DFT results

With AFQMC on the volume (with the RPA's size correction), we obtain for BaAg₂SiS₄ (space group I4̄2m, #121) a volume by AFQMC of 22.68 Å³ per atom, a correction by AFQMC to the volume of -1.7 % and a bulk modulus by AFQMC of 52.1 GPa. With AFQMC on the volume (with the RPA's size correction), we obtain for MgZrO₃ (space group R3̄, #148) a volume by AFQMC of 11.61 Å³ per atom, a correction by AFQMC to the volume of 0.1 % and a bulk modulus by AFQMC of 151.1 GPa.